compound, space group, functional, calculated band gap [eV]
Ba₂K₂OTe₂, #139, HSE06, 3.27